DFT results

orthorhombic intermetallic La2PdGa in No. 51
functional: r2SCAN
ρ: 7.04 g/cc
cohesive energy: 4.43 eV/atom
N(E_F): 0.707 per eV per atom

trigonal bismuth copper selenide (BiCuSe2) in No. 164
functional: r2SCAN+rVV10
ρ: 7.44 g/cc
energy relative to the most stable decomposition products: 31 meV/atom
cohesive energy: 3.32 eV/atom

ZrAu in P4mm
functional: r2SCAN
ρ: 11.96 g/cc
energy relative to the most stable decomposition products: 57 meV/atom
cohesive energy: 5.10 eV/atom
N(E_F): 0.62 per eV per atom

Zr5Cd4SnB8 in P3m1
functional: r2SCAN
ρ: 7.19 g/cc
cohesive energy: 5.46 eV/atom
N(E_F): 0.224 per eV per atom

rhombohedral intermetallic Ti2FeAl3 in No. 166
functional: r2SCAN
ρ: 4.27 g/cc
energy relative to the most stable decomposition products: 45 meV/atom
cohesive energy: 4.51 eV/atom
N(E_F): 0.76 per eV per atom

Li2InGaTe4 in I-4
functional: r2SCAN+rVV10
ρ: 4.74 g/cc
energy relative to the most stable decomposition products: 1 meV/atom
cohesive energy: 3.10 eV/atom

monoclinic O3SeZr2 in No. 4
functional: r2SCAN
ρ: 5.71 g/cc
energy relative to the most stable decomposition products: 138 meV/atom
cohesive energy: 6.80 eV/atom

trigonal Ra5Sb4Te3 in No. 164
functional: r2SCAN+rVV10
ρ: 6.50 g/cc
energy relative to the most stable decomposition products: 35 meV/atom
cohesive energy: 3.62 eV/atom
N(E_F): 0.13 per eV per atom

cubic As13Cs6Ga17Ge4 in No. 216
functional: r2SCAN+rVV10
ρ: 5.54 g/cc
cohesive energy: 3.17 eV/atom
N(E_F): 0.095 per eV per atom

trigonal S3Si2 in No. 162
functional: r2SCAN+rVV10
ρ: 2.21 g/cc
energy relative to the most stable decomposition products: 30 meV/atom
cohesive energy: 4.42 eV/atom

tetragonal barium magnesium aluminum silicide (Ba2MgAl5Si2) in No. 115
functional: r2SCAN
ρ: 3.54 g/cc
energy relative to the most stable decomposition products: 14 meV/atom
cohesive energy: 3.63 eV/atom
N(E_F): 0.31 per eV per atom

PbSc7In7ZrF48 in P1
functional: r2SCAN0
ρ: 3.77 g/cc
energy relative to the most stable decomposition products: 28 meV/atom

scheelite-type cerium(IV) germanate
functional: r2SCAN
ρ: 6.35 g/cc
energy relative to the most stable decomposition products: 26 meV/atom
cohesive energy: 5.94 eV/atom

tetragonal BaP2Si in No. 122
functional: r2SCAN+rVV10
ρ: 3.87 g/cc
energy relative to the most stable decomposition products: 38 meV/atom
cohesive energy: 4.39 eV/atom

orthorhombic nickel titanium fluoride (NiTiF8) in No. 44
functional: r2SCAN+rVV10
ρ: 3.79 g/cc
energy relative to the most stable decomposition products: 6 meV/atom
cohesive energy: 4.32 eV/atom

orthorhombic AgAs7BiCu23S32 in No. 35
functional: r2SCANh
ρ: 4.60 g/cc
energy relative to the most stable decomposition products: 44 meV/atom

Tl2Sc4N3 in P-3m1
functional: r2SCAN
ρ: 7.50 g/cc
cohesive energy: 5.32 eV/atom
N(E_F): 0.388 per eV per atom

monoclinic intermetallic LiRh6In5 in No. 10
functional: r2SCAN
ρ: 10.39 g/cc
energy relative to the most stable decomposition products: -6 meV/atom
cohesive energy: 4.35 eV/atom
N(E_F): 0.23 per eV per atom

monoclinic gadolinium gallium oxide (Gd24Ga8O47) in No. 6
functional: r2SCAN
ρ: 7.63 g/cc
energy relative to the most stable decomposition products: 17 meV/atom
cohesive energy: 6.53 eV/atom

Y2NiSi in Amm2
functional: r2SCAN
ρ: 5.14 g/cc
energy relative to the most stable decomposition products: 43 meV/atom
cohesive energy: 5.05 eV/atom
N(E_F): 0.76 per eV per atom

hexagonal molybdenum nitride (Mo5N6) in No. 193
functional: r2SCAN
ρ: 8.16 g/cc
cohesive energy: 5.64 eV/atom
N(E_F): 0.05 per eV per atom

Tl3TaTe4 in I-43m
functional: r2SCAN+rVV10
ρ: 7.61 g/cc
energy relative to the most stable decomposition products: 14 meV/atom
cohesive energy: 3.53 eV/atom

rhombohedral GeSSnTe in No. 160
functional: r2SCAN+rVV10
ρ: 5.55 g/cc
energy relative to the most stable decomposition products: 76 meV/atom
cohesive energy: 3.50 eV/atom

orthorhombic strontium calcium titanium oxide (SrCaTi2O6) in No. 26
functional: r2SCAN
ρ: 4.57 g/cc
energy relative to the most stable decomposition products: 13 meV/atom
cohesive energy: 6.47 eV/atom